compound  symmetry  functional  modulus of rigidity [GPa]  Young's modulus E [GPa]  Poisson coefficient  ρ_calc [g/cm³]  bulk modulus [GPa]  elastic anisotropy (universal index)
LaY3Pt2  Pmc21  r2SCAN  20.2  55.0  0.37  8.45  67.8  0.77